Computed values

G0W0+BSE gives BaPbSnO₄ [Cmc2₁, no. 36] a binding energy of the lowest direct exciton of 0.611 eV, an energy of the lowest bright exciton of 4.152 eV and a refractive index at 589 nm with excitons of 2.307.
HSE06+BSE gives HfGeO₄ [I4₁/a, no. 88] (+6.75% [110]/[001] shear strain) a binding energy of the lowest direct exciton of 0.462 eV, an energy of the lowest bright exciton of 5.871 eV and a refractive index at 589 nm with excitons of 2.108.
G0W0+BSE predicts that BaAgAlF₆ [P312, no. 149] (under 1.5 GPa) has a binding energy of the lowest direct exciton of 2.808 eV and a refractive index at 589 nm with excitons of 1.448.
HSE06+BSE predicts that SrSnF₆ [R3̄m, no. 166] has a binding energy of the lowest direct exciton of 1.856 eV, an energy of the lowest bright exciton of 5.945 eV and a refractive index at 589 nm with excitons of 1.571.